formula	symmetry	case	functional	remark	surface energy [J/m^2]
Ba₂PtSi(010) surface	Amm2, #38	5.0 Å thick layer	SG4	doubtful: it includes the strain energy of another functional's geometry	0.48
Y₂Cr₂CSi₂(100) surface	C2/m, #12	8.5 Å thick layer	PBEsol	-	2.63
TlSe-type InGaSe2	I4/mcm	(100) surface, 8.1 Å film	r2SCAN+SOC	doubtful: it includes the strain energy of another functional's geometry	0.13
InGa₂PSb₂(010) surface	Cm, #8	8.5 Å thick layer	LDA	doubtful: it includes the strain energy of another functional's geometry	0.62
MoRu₂Si(110) surface	P4/mmm, #123	8.1 Å thick layer	HSE06	doubtful: it includes the strain energy of another functional's geometry	2.69
RbKAuAs(110) surface	Ama2, #40	9.7 Å thick layer	vdW-DF3-opt1	doubtful: it includes the strain energy of another functional's geometry	0.54
Zr₃Au₃Cu₂(10-10) surface	P-62m, #189	5.9 Å thick layer	HSE06	doubtful: it includes the strain energy of another functional's geometry	2.00
Sr₂Pd₄P₃(100) surface	I-4m2, #119	6.3 Å thick layer	r²SCAN	-	1.18
TiTa6W5	Immm	(001) surface, 6.8 Å film	PBEsol	-	3.12
Ca6S5	C2/m	(010) surface, 6.0 Å film	PBEsol	-	1.04
ordered AlP₀.₅As₀.₅(11-20) surface	P-6m2, #187	5.5 Å thick layer	LDA	doubtful: it includes the strain energy of another functional's geometry	0.65
MgLu₂TiO₆(11-20) surface	R-3, #148	8.1 Å thick layer	HSE06	-	1.11
Y₂Ni₂Ga(100) surface	Immm, #71	6.2 Å thick layer	HSE12s	doubtful: it includes the strain energy of another functional's geometry	1.42
tetragonal cesium strontium chloride(100) surface	-	15.5 Å thick layer	r2SCAN+D3(BJ)	doubtful: it includes the strain energy of another functional's geometry	0.33
LaRh₂P₂(100) surface	P4/nmm, #129	6.2 Å thick layer	r²SCAN	-	1.19
Ba2Ta2O7	C2/m	(110) surface, 18.6 Å film	HSE06	-	0.42
ordered Mg₀.₅Hg₀.₂₅Zn₀.₂₅Te(11-20) surface	P3m1, #156	9.0 Å thick layer	AM05	doubtful: it includes the strain energy of another functional's geometry	0.24
NbW₂Mo₃(010) surface	Cmmm, #65	4.7 Å thick layer	HISS	doubtful: it includes the strain energy of another functional's geometry	4.79
FeCo2	C2/m	(001) surface, 15.8 Å film	PBEsol	-	3.02
Ti₃GaC(100) surface	P4/mbm, #127	11.6 Å thick layer	LDA	doubtful: it includes the strain energy of another functional's geometry	2.62
Sc₂Zr₂N₃(001) surface	C2/m, #12	16.3 Å thick layer	HISS+SOC	doubtful: it includes the strain energy of another functional's geometry	2.14
CoAuIn(11-20) surface	P3m1, #156	6.7 Å thick layer	r²SCAN	doubtful: it includes the strain energy of another functional's geometry	0.62
CoV(110) surface	Pm-3m, #221	8.1 Å thick layer	optB88-vdW	doubtful: it includes the strain energy of another functional's geometry	2.49
SrPdNiZn	R3m	(11-20) surface, 4.3 Å film	r²SCAN	-	1.10
NaSmSe2	R-3m	(11-20) surface, 6.3 Å film	PET-OMat-S (machine-learned potential)	-	0.73
Fr₂ThI₆(10-10) surface	P-3m1, #164	14.5 Å thick layer	r2SCAN+D3(BJ)-ATM	-	0.13
TiTaW₂(010) surface	Imm2, #44	4.5 Å thick layer	vdW-DF2	-	2.21
Ca₃SnSe₄(110) surface	P4/mmm, #123	11.8 Å thick layer	r²SCAN	-	0.36
SrWO4	P2/c	(010) surface, 11.6 Å film	r²SCAN	doubtful: it includes the strain energy of another functional's geometry	0.52
InSiO₃(11-20) surface	P-31m, #162	7.1 Å thick layer	HSE06	-	0.96
dicalcium plumbide (Ca₂Pb)	Pnma, #62	(100) surface plane, 7.4 Å thick layer	PET-OMat-S+D3(BJ) (machine-learned potential)	-	0.78
AgCuF₆(10-10) surface	R-3, #148	4.5 Å thick layer	PBEsol	-	0.35